{"formula": "orthorhombic-phase (100) Hf0.5Zr0.5O2 on top of a-SiO2", "case": "Zr atom (bonded to 7 O at 2.06 to 2.39 Å and 1 H at 2.15 Å; bonded to the added H; 6.1 Å into the orthorhombic Hf0.5Zr0.5O2 from the interface) at interstitial H (charge -1; 4.1 Å into the orthorhombic Hf0.5Zr0.5O2 from the interface) in a stack", "xc": "PBEsol ΔSCF on HSE06 geometries", "remark": "atoms' shifts narrowly missed their lab check; one small model of the interface; the alloy is an ordered stand-in", "core-level Zr 3d binding-energy shift (relative to the mean line inside the orthorhombic Hf0.5Zr0.5O2 without the defect) [eV]": -0.15, "initial-state part of the Zr 3d shift (relative to the mean line inside the orthorhombic Hf0.5Zr0.5O2 without the defect) [eV]": 0.00, "core-hole screening contribution to the Zr 3d BE shift, referenced to the average over interior sites of defect-free o-Hf0.5Zr0.5O2 [eV]": -0.15}
{"formula": "monoclinic zirconium(IV) oxide", "sg": "#14", "case": "F at an interstitial site, charge -1, atom: Zr with 7 O at 2.07 to 2.36 Å and 1 F at 2.44 Å, 2.4 Å from the defect", "xc": "r2SCAN ΔSCF", "remark": "such values missed their lab check, which had only other elements", "Zr 3d core-level shift relative to the perfect crystal [eV]": 0.11, "Zr 3d BE shift due to initial-state effects, relative to the perfect lattice [eV]": 0.18, "ΔEB(Zr 3d) due to final-state effects (vs. the pristine host) [eV]": -0.07}
{"formula": "TiN(001)/monoclinic ZrO2(010)/TiN(001) capacitor with excess oxygen (5.5 atoms/nm²)", "case": "Zr atom (bonded to 7 O at 2.08 to 2.34 Å; 2.6 Å from the defect's centre; 2.9 Å into the monoclinic ZrO2(010) from the electrode's outer plane) at interstitial H (2.0 Å into the monoclinic ZrO2(010) from the electrode's outer plane) in a stack", "xc": "PBEsol ΔSCF on r2SCAN geometries", "remark": "atoms' shifts narrowly missed their lab check; one small model of the interface; a final state screened by an electron from the metal, up to 1 eV under the poorly screened one; the shift's zero is unsure by a few tenths of an eV", "Zr 3d binding energy shift referenced to the average in defect-free monoclinic ZrO2(010) at 3–5.5 Å from the metal [eV]": -0.13, "initial-state term of ΔEB(Zr 3d) relative to the mean EB at 3–5.5 Å from the metal in defect-free monoclinic ZrO2(010) [eV]": 0.20, "screening part of the Zr 3d XPS chemical shift, measured from the mean line position 3–5.5 Å away from the metal in (010)-oriented monoclinic ZrO2 with the defect absent [eV]": -0.33}
{"formula": "ordered Hf0.5Zr0.5O2", "sg": "#7", "case": "hafnium–oxygen divacancy, polar orthorhombic phase, Hf and Zr in alternate (001) planes, charge -2, on the O site with 2 Hf at 2.04 to 2.13 Å and 1 Zr at 2.17 Å, atom: Zr with 6 O at 2.00 to 2.19 Å, 2.3 Å from the defect", "xc": "PBEsol ΔSCF on r2SCAN geometries", "remark": "such values missed their lab check, which had only other elements", "Zr 3d core-level shift relative to the perfect crystal [eV]": -0.14}
{"formula": "non-crystalline ZrO2 layer over a non-crystalline Al2O3 underlayer", "case": "Zr atom (bonded to 5 O at 1.97 to 2.29 Å; 2.1 Å from the defect's centre; 0.4 Å into the amorphous ZrO2 from the interface) at an O vacancy (charge 0; 0.3 Å into the amorphous Al2O3 from the interface) in a stack", "xc": "PBEsol ΔSCF on HSE06 geometries", "remark": "atoms' shifts narrowly missed their lab check; one small model of the interface", "zirconium 3d binding energy minus its average over the interior of the amorphous ZrO2 lacking the defect [eV]": -0.74, "initial-state term of the Zr 3d XPS chemical shift, measured from the mean peak position within the amorphous ZrO2 layer of the model without the defect [eV]": -0.50, "core-hole relaxation contribution to the Zr 3d chemical shift vs. the defect-free a-ZrO2 interior average [eV]": -0.24}
{"formula": "m-ZrO2(001) on a-SiO2", "case": "Zr atom (bonded to 6 O at 1.91 to 2.22 Å; 1.7 Å into the monoclinic ZrO2 from the interface) in a stack", "xc": "PBEsol ΔSCF on HSE06 geometries", "remark": "atoms' shifts narrowly missed their lab check; one small model of the interface", "Zr 3d XPS chemical shift from the mean line in the interior of the monoclinic ZrO2 layer [eV]": -0.26, "initial-state part of the Zr 3d shift (relative to the mean line inside the monoclinic ZrO2) [eV]": -0.46, "final-state (screening) part of the Zr 3d shift (relative to the mean line inside the monoclinic ZrO2) [eV]": 0.20}